Computed values

At the HSE06 level, F_N near the Si3N4/GaN polar-face interfaces (depth 6.1 Å in the GaN, Ga-polar (0001) face against Si3N4, interface 1) (remark: one site in one model; shallow levels aren't counted) shows a q(E_F = E_VBM), GaN of 2 e and a lowest-energy charge state with the Fermi level at the GaN CBM of 0.00 e.